First-principles data

Calculations on V5NbC3N3 [P3m1] with r2SCAN meta-GGA yield a density of electronic states g(E) within roughly 0.4 eV on either side of the Fermi level of 0.522 states/eV per atom.
With BLYP, we obtain for gamma-Co2SiO4 a density of electronic states g(E) within roughly 0.4 eV on either side of the Fermi level of 0.587 states/eV per atom, a spin polarisation of the electronic states near the Fermi level of -99.41 % and a maximum local spin moment of 2.541 μB. In the lab, Co2SiO4 (Pnma) shows an ordered moment of 3.9 μB (for Co, 4.2 K, Co1 (4a) site, neutron diffraction).